When OsRe [Pnma, No. 62] is calculated with r²SCAN, the volume is 14.3 Å³/atom.

When As2CaPd2 [P4/mmm, No. 123] is calculated with r²SCAN, the volume is 19.2 Å³/atom.